1. the gas-phase dissociative electron attachment e⁻ + CH3CHF2 → CH3CHF⁻ + F, parent molecule: 1,1-difluoroethane: ωB97M-V//ωB97X-D3(BJ) (remark: not checked against measurements) thermochemical threshold energy at 0 K 5.10 eV
2. gas-phase dissociative ionization e⁻ + WCl5(OEt) → WCl4(OEt) + Cl⁺ + 2 e⁻: B2GP-PLYP-D3(BJ)//ωB97X-D3(BJ) (remark: not checked against measurements) thermochemical threshold energy at 0 K 15.40 eV
3. gas-phase dissociative ionization e⁻ + WOF4(NHMe2) → WOF3(NHMe2)⁺ + F + 2 e⁻: r2SCAN-D4//ωB97X-D3(BJ) (remark: not checked against measurements) thermochemical threshold energy at 0 K 12.16 eV
4. gas-phase ion-pair formation e⁻ + Bi(OtBu) → Bi⁻ + OtBu⁺ (rearranged) + e⁻: r2SCAN-D4//ωB97X-D3(BJ) (remark: not checked against measurements) thermochemical threshold energy at 0 K 7.04 eV
5. gas-phase dissociative electron attachment e⁻ + MoCp → Mo⁻ + Cp: r2SCAN-D4//ωB97X-D3(BJ) (remark: not checked against measurements) thermochemical threshold energy at 0 K 1.77 eV
6. gas-phase dissociative electron attachment e⁻ + SbH2(OMe) → SbH(OMe) + H⁻: B2GP-PLYP-D3(BJ)//ωB97X-D3(BJ) (remark: not checked against measurements) thermochemical threshold energy at 0 K 2.15 eV
7. gas-phase electron–SeH(SiH3) collision process yielding the Se(SiH3)⁺ fragment ion, a neutral H atom and 2 free electrons: PBE0-D3(BJ)//ωB97X-D3(BJ) (remark: not checked against measurements) thermochemical threshold energy at 0 K 12.26 eV
8. Y–Br bond cleavage on electron attachment to gas-phase YBr giving Br⁻ and neutral Y: CCSD(T)//ωB97X-D3(BJ) (remark: not checked against measurements; an atom's spin-orbit lowering may be too small) thermochemical threshold energy at 0 K 1.32 eV
9. gas-phase dissociative electron attachment e⁻ + TiF4(PMe3) → TiF3(PMe3)⁻ + F: r2SCAN-D4//ωB97X-D3(BJ) (remark: not checked against measurements) thermochemical threshold energy at 0 K 5.32 eV
10. the gas-phase dissociative ionization e⁻ + SnCl3Br → SnCl3 + Br⁺ + 2 e⁻: ωB97M-V//ωB97X-D3(BJ) (remark: not checked against measurements) thermochemical threshold energy at 0 K 14.66 eV
11. gas-phase dissociative electron attachment e⁻ + SiMe2(tBu) → SiMe(tBu) + CH3⁻: CCSD(T)//ωB97X-D3(BJ) (remark: not checked against measurements) thermochemical threshold energy at 0 K 2.65 eV
12. gas-phase ion-pair formation e⁻ + BH2(NEt2) → BH2⁻ + NEt2⁺ (rearranged) + e⁻: ωB97M-V//ωB97X-D3(BJ) (remark: not checked against measurements; a ground state's spin is unsure) thermochemical threshold energy at 0 K 10.45 eV
13. the gas-phase dissociative electron attachment e⁻ + Zr(NMe2)3 → Zr(NMe2)2⁻ + NMe2: PBE0-D3(BJ)//ωB97X-D3(BJ) (remark: not checked against measurements) thermochemical threshold energy at 0 K 3.48 eV
14. gas-phase dissociative electron attachment e⁻ + WO2(NEtMe)2 → WO2(NEtMe)⁻ + NEtMe: ωB97M-V//ωB97X-D3(BJ) (remark: not checked against measurements) thermochemical threshold energy at 0 K 1.98 eV
15. gas-phase dissociative ionization e⁻ + MoO2Cl(OtBu) → MoOCl(OtBu)⁺ + O + 2 e⁻: ωB97M-V//ωB97X-D3(BJ) (remark: not checked against measurements) thermochemical threshold energy at 0 K 14.06 eV
16. gas-phase electron-impact dissociative ionization e + Mo(CO)3 → Mo(CO)2⁺ + CO + 2e: r2SCAN-D4//ωB97X-D3(BJ) (remark: not checked against measurements) thermochemical threshold energy at 0 K 10.12 eV
17. gas-phase dissociative ionization e⁻ + ZnCl(Me-amd) → ZnCl + Me-amd⁺ (rearranged) + 2 e⁻, Me-amd: N,N'-dimethylacetamidinato: B2GP-PLYP-D3(BJ)//ωB97X-D3(BJ) (remark: not checked against measurements) thermochemical threshold energy at 0 K 11.92 eV
18. F⁺ fragment ion production via e⁻ + SiF(NH2)3 → Si(NH2)3 + F⁺ + 2e⁻ in the gas phase: CCSD(T)//ωB97X-D3(BJ) (remark: not checked against measurements) thermochemical threshold energy at 0 K 24.42 eV
19. gas-phase dissociative ionization e⁻ + HfF4(PMe3) → HfF3(PMe3)⁺ + F + 2 e⁻: r2SCAN-D4//ωB97X-D3(BJ) (remark: not checked against measurements) thermochemical threshold energy at 0 K 12.21 eV
20. the gas-phase ion-pair formation e⁻ + MoO(OH) → Mo(OH)⁺ + O⁻ + e⁻: ωB97M-V//ωB97X-D3(BJ) (remark: not checked against measurements; unsure, as CCSD(T) disagrees) thermochemical threshold energy at 0 K 12.43 eV
21. gas-phase dissociative ionization e⁻ + InF3(SMe2) → InF3 + Me2S⁺ + 2 e⁻: ωB97M-V//ωB97X-D3(BJ) (remark: not checked against measurements) thermochemical threshold energy at 0 K 9.87 eV
22. gas-phase dissociative ionization e⁻ + WCpH2 → WH2⁺ (rearranged) + Cp + 2 e⁻: B2GP-PLYP-D3(BJ)//ωB97X-D3(BJ) (remark: not checked against measurements; a ground state's spin is unsure) thermochemical threshold energy at 0 K 12.74 eV
23. gas-phase dissociative electron attachment e⁻ + SiCl3(StBu) → SiCl2(StBu) + Cl⁻: ωB97M-V//ωB97X-D3(BJ) (remark: not checked against measurements) thermochemical threshold energy at 0 K 1.10 eV
24. the gas-phase ion-pair formation e⁻ + GeCpCl3 → GeCpCl2⁺ + Cl⁻ + e⁻: B2GP-PLYP-D3(BJ)//ωB97X-D3(BJ) (remark: not checked against measurements) thermochemical threshold energy at 0 K 7.45 eV
25. gas-phase dissociative ionization e⁻ + ReO2Me → ReO2 + CH3⁺ + 2 e⁻: ωB97M-V//ωB97X-D3(BJ) (remark: not checked against measurements) thermochemical threshold energy at 0 K 13.20 eV
26. gas-phase ion-pair formation e⁻ + SiH2(NHtBu)2 → SiH(NHtBu)2⁺ + H⁻ + e⁻: B2GP-PLYP-D3(BJ)//ωB97X-D3(BJ) (remark: not checked against measurements) thermochemical threshold energy at 0 K 8.49 eV
27. gas-phase dissociative ionization e⁻ + InEt(hmds) → In(hmds)⁺ + C2H5 + 2 e⁻, hmds: bis(trimethylsilyl)amido: r2SCAN-D4//ωB97X-D3(BJ) (remark: not checked against measurements) thermochemical threshold energy at 0 K 7.91 eV
28. gas-phase dissociative ionization e⁻ + V(O)Me2 → V(O)Me⁺ + CH3 + 2 e⁻: r2SCAN-D4//ωB97X-D3(BJ) (remark: not checked against measurements) thermochemical threshold energy at 0 K 10.23 eV
29. gas-phase dipolar dissociation e⁻ + RuBr2(CO)3 → RuBr2(CO)2⁻ + CO⁺ + e⁻: ωB97M-V//ωB97X-D3(BJ) (remark: not checked against measurements) thermochemical threshold energy at 0 K 12.18 eV
30. IrHCl2⁻ formation by electron attachment to gas-phase IrH2Cl2 with loss of a neutral hydrogen atom: r2SCAN-D4//ωB97X-D3(BJ) (remark: not checked against measurements) thermochemical threshold energy at 0 K 0.04 eV
31. reaction Sc(SH)(g) + e⁻ → Sc⁺(g) + SH(g) + 2e⁻: PBE0-D3(BJ)//ωB97X-D3(BJ) (remark: not checked against measurements; a ground state's spin is unsure) thermochemical threshold energy at 0 K 9.69 eV
32. process e⁻ + CH3CF3 → CF3 + CH3⁻ (dissociative attachment, gas phase), parent molecule: 1,1,1-trifluoroethane: CCSD(T)//ωB97X-D3(BJ) (remark: not checked against measurements) thermochemical threshold energy at 0 K 4.32 eV